Simulation summary

We ran r²SCAN+rVV10 on a (1 0 1)-oriented Zr$_{11}$Te$_8$ surface (C2/m) and found that its work function is 3.85 eV.
When B19 Mg$_{0.5}$Cd$_{0.5}$ is calculated with GGA-PBE, the formation energy is -0.11 eV/atom. Measurements on it find a formation enthalpy of -16.7 kJ/mol for MgCd (298 K).
When HfNb7B8S8 (P3m1) is calculated with r²SCAN, the density is 5.50 g/cm³, the cohesive energy is 6.25 eV/atom and the states at Fermi level is 0.19 per eV per atom.
We ran TASK on Hg$_2$CdCl$_6$ (P$\bar{3}$1m) and found that its calculated excess of the least direct gap over the band gap in TASK is 0.22 eV.